Computed values

[HSE06-D3(BJ) on r2SCAN+rVV10 geometries] 6-layer stack of BN in Ab Bc Ca Ab Bc Ab stacking, sites lettered from the bottom, anions in capitals (remark: not checked against measurements): electrostatic potential step (vacuum above minus below) = 354.6 mV, out-of-plane 2D polarization (positive upward) = 3.14 pC/m
[optB86b-vdW] a bilayer of ZrSSe (S-Zr-Se from the bottom) on SnS2 midway between AbC AcB and AbC BaC stacking, sites lettered from the bottom, anions in capitals, strained to a common lattice (remark: not checked against measurements): electrostatic potential step (vacuum above minus below) = -16.5 mV
[optB86b-vdW] a bilayer of GaSe-type In2SSe (S-In-In-Se from the bottom) in AbbA AbbA stacking, sites lettered from the bottom, anions in capitals (remark: not checked against measurements): electrostatic potential step (vacuum above minus below) = 473.5 mV
[HSE06-D3(BJ) on r2SCAN+rVV10 geometries] a bilayer of HfSSe (S-Hf-Se from the bottom) in AbC CbA stacking, sites lettered from the bottom, anions in capitals (remark: not checked against measurements): electrostatic potential step (vacuum above minus below) = -92.7 mV
[optB86b-vdW] InS/ZrSe2 bilayer with InS in the GaSe structure on top, parallel, AbC BccB stacking, sites lettered from the bottom, anions in capitals, strained to a common lattice (remark: not checked against measurements): electrostatic potential step (vacuum above minus below) = -51.9 mV, interlayer shear mode of rigid layers = 11.6 cm-1, interlayer breathing mode of rigid layers = 29.0 cm-1
[rev-vdW-DF2] bilayer of SnSSe (S-Sn-Se from the bottom) on GaSe in AbbA AbC stacking, sites lettered from the bottom, anions in capitals, strained to a common lattice (remark: not checked against measurements): electrostatic potential step (vacuum above minus below) = 254.4 mV
[HSE06-D3(BJ) on r2SCAN+rVV10 geometries] ZrSSe/ZrS2 van der Waals bilayer in AbC CbA stacking, upper ZrSSe layer with S facing ZrS2, Se facing vacuum and Zr in between, sites lettered from the bottom, anions in capitals, strained to a common lattice (remark: not checked against measurements): electrostatic potential step (vacuum above minus below) = -46.6 mV
[rev-vdW-DF2] a bilayer of H-MoSTe (S-Mo-Te from the bottom) midway between AbA BcB and AbA CaC stacking, sites lettered from the bottom, anions in capitals (remark: not checked against measurements; rough, as the gap is nearly or fully closed): electrostatic potential step (vacuum above minus below) = 2548.4 mV
[rev-vdW-DF2 in Quantum ESPRESSO on VASP's geometries] bilayer of GaSe-type GaInSe2 (Se-Ga-In-Se from the bottom) on ZrSe2 in AbC AbbA stacking, sites lettered from the bottom, anions in capitals, strained to a common lattice (remark: not checked against measurements; a Janus layer's step is sensitive to this code's pseudopotentials): electrostatic potential step (vacuum above minus below) = -192.9 mV
[HSE06-D3(BJ) on r2SCAN+rVV10 geometries] bilayer of boron phosphide on WSSe (Se-W-S from the bottom) in AbA Bc stacking, sites lettered from the bottom, anions in capitals, strained to a common lattice (remark: not checked against measurements): electrostatic potential step (vacuum above minus below) = -619.4 mV
[HSE06-D3(BJ) on r2SCAN+rVV10 geometries] AbA CaC AbA CaC AbA BcB-stacked 6-layer WS2, sites lettered from the bottom, anions in capitals (remark: not checked against measurements): electrostatic potential step (vacuum above minus below) = -49.3 mV, out-of-plane 2D polarization (positive upward) = -0.437 pC/m
[optB86b-vdW] bilayer of GaSe-type Ga2SSe (S-Ga-Ga-Se from the bottom) on ZrS2 in AbC CbbC stacking, sites lettered from the bottom, anions in capitals, strained to a common lattice (remark: not checked against measurements): electrostatic potential step (vacuum above minus below) = 421.7 mV
[optB86b-vdW] parallel bilayer of ZnBr2 in the CdI2 structure on SnS2, stacking AbC–AbC, sites lettered from the bottom, anions in capitals, strained to a common lattice (remark: not checked against measurements): electrostatic potential step (vacuum above minus below) = 133.2 mV, interlayer shear mode of rigid layers = 16.5 cm-1, interlayer breathing mode of rigid layers = 30.4 cm-1
[HSE06-D3(BJ) on r2SCAN+rVV10 geometries] bilayer GaSe-structure Ga2SeTe in AbbA BccB stacking with Se faces meeting at the interface (Te-Ga-Ga-Se below, Se-Ga-Ga-Te above), sites lettered from the bottom, anions in capitals (remark: not checked against measurements): electrostatic potential step (vacuum above minus below) = -5.8 mV
[optB86b-vdW] bilayer of GaSe-type Ga2SeTe (Te-Ga-Ga-Se from the bottom) on SnSe2 midway between AbC AccA and AbC BaaB stacking, sites lettered from the bottom, anions in capitals, strained to a common lattice (remark: not checked against measurements; rough, as the gap is nearly or fully closed): electrostatic potential step (vacuum above minus below) = 104.5 mV
[optB86b-vdW] monolayer PtSSe on monolayer PtSe2, Se-Pt-S from the bottom, in the stacking halfway between AbC AbC and AbC BcA, sites lettered from the bottom, anions in capitals, strained to a common lattice (remark: not checked against measurements): electrostatic potential step (vacuum above minus below) = -698.9 mV
[optB86b-vdW] Janus WSSe homobilayer with atomic sequence Se-W-S-S-W-Se and stacking sequence AbA BcB from bottom to top, at +4% biaxial strain, sites lettered from the bottom, anions in capitals (remark: not checked against measurements): electrostatic potential step (vacuum above minus below) = -79.3 mV, interlayer shear mode of rigid layers = 16.6 cm-1, interlayer breathing mode of rigid layers = 28.3 cm-1, splitting of the top two valence bands at K = 84 meV, mean electrostatic potential at the upper layer's atoms minus the lower's = -79.2 mV
[HSE06-D3(BJ) on r2SCAN+rVV10 geometries] a bilayer of ZrSSe (S-Zr-Se from the bottom) in AbC CaB stacking, sites lettered from the bottom, anions in capitals (remark: not checked against measurements): electrostatic potential step (vacuum above minus below) = -121.6 mV
[rev-vdW-DF2] bilayer of GaSe-type GaInS2 (S-In-Ga-S from the bottom) on GaSe in AbbA AccA stacking, sites lettered from the bottom, anions in capitals, strained to a common lattice (remark: not checked against measurements): electrostatic potential step (vacuum above minus below) = 236.1 mV
[r2SCAN+rVV10] two-layer MgBr2 with antiparallel alignment and atomic planes ordered AbC AcB from bottom to top, sites lettered from the bottom, anions in capitals (remark: not checked against measurements): electrostatic potential step (vacuum above minus below) = -4.8 mV, mean electrostatic potential at the upper layer's atoms minus the lower's = -4.3 mV, electron transfer from the lower layer to the upper = 0.04 ×10¹² cm⁻²
[rev-vdW-DF2] bilayer of GaSe-type Ga2SSe (Se-Ga-Ga-S from the bottom) on GaSe in AbbA AccA stacking, sites lettered from the bottom, anions in capitals, strained to a common lattice (remark: not checked against measurements): electrostatic potential step (vacuum above minus below) = -266.1 mV
[rev-vdW-DF2] PtSSe stacked AbC BaC on a SnS2 layer, its Se side down and S side up (Se-Pt-S), sites lettered from the bottom, anions in capitals, strained to a common lattice (remark: not checked against measurements): electrostatic potential step (vacuum above minus below) = -835.4 mV, interlayer shear mode of rigid layers = 15.9 cm-1, interlayer breathing mode of rigid layers = 27.3 cm-1
[HSE06-D3(BJ) on r2SCAN+rVV10 geometries] a bilayer of α-In2Se3-type Al2Te3 (fourfold side down) in AbBcA AbBcA stacking, sites lettered from the bottom, anions in capitals (remark: not checked against measurements; rough, as the gap is nearly or fully closed): electrostatic potential step (vacuum above minus below) = -2832.7 mV
[HSE06-D3(BJ) on r2SCAN+rVV10 geometries] SnSSe stacked AbC AcB on a PtSe2 layer, its Se side down and S side up (Se-Sn-S), sites lettered from the bottom, anions in capitals, strained to a common lattice (remark: not checked against measurements): electrostatic potential step (vacuum above minus below) = -148.4 mV
[optB86b-vdW] a bilayer of HfSSe (S-Hf-Se from the bottom) on HfSe2 in AbC CbA stacking, sites lettered from the bottom, anions in capitals, strained to a common lattice (remark: not checked against measurements): electrostatic potential step (vacuum above minus below) = -45.0 mV
[optB86b-vdW] a bilayer of SnSSe (S-Sn-Se from the bottom) on SnS2 midway between AbC AcB and AbC BaC stacking, sites lettered from the bottom, anions in capitals, strained to a common lattice (remark: not checked against measurements): electrostatic potential step (vacuum above minus below) = 328.8 mV
[HSE06-D3(BJ) on r2SCAN+rVV10 geometries] bilayer of SnSSe (S-Sn-Se from the bottom) in AbC BaC stacking, sites lettered from the bottom, anions in capitals (remark: not checked against measurements): electrostatic potential step (vacuum above minus below) = 578.0 mV
[HSE06-D3(BJ) on r2SCAN+rVV10 geometries] parallel heterobilayer of MgBr2 on ZrSe2 in the stacking midway between AbC AbC and AbC BcA, sites lettered from the bottom, anions in capitals, strained to a common lattice (remark: not checked against measurements): electrostatic potential step (vacuum above minus below) = 78.8 mV
[r2SCAN+rVV10] an antiparallel bilayer of CdI2-type PbBr2 in AbC AcB stacking, sites lettered from the bottom, anions in capitals (remark: not checked against measurements): electrostatic potential step (vacuum above minus below) = -34.7 mV, mean electrostatic potential at the upper layer's atoms minus the lower's = -36.0 mV, electron transfer from the lower layer to the upper = 0.73 ×10¹² cm⁻²
[rev-vdW-DF2] CdCl2 on HfSe2 (antiparallel heterobilayer, AbC AcB stacking), sites lettered from the bottom, anions in capitals, strained to a common lattice (remark: not checked against measurements): electrostatic potential step (vacuum above minus below) = 57.0 mV, interlayer shear mode of rigid layers = 14.7 cm-1, interlayer breathing mode of rigid layers = 29.4 cm-1
[rev-vdW-DF2] HfSSe stacked AbC CaB on a SnS2 layer, its S side down and Se side up (S-Hf-Se), sites lettered from the bottom, anions in capitals, strained to a common lattice (remark: not checked against measurements): electrostatic potential step (vacuum above minus below) = -97.3 mV
[optB86b-vdW] AbC BcA stacking configuration of the parallel CdCl2-on-SnSe2 bilayer, sites lettered from the bottom, anions in capitals, strained to a common lattice (remark: not checked against measurements): electrostatic potential step (vacuum above minus below) = 56.8 mV, interlayer shear mode of rigid layers = 14.3 cm-1, interlayer breathing mode of rigid layers = 28.8 cm-1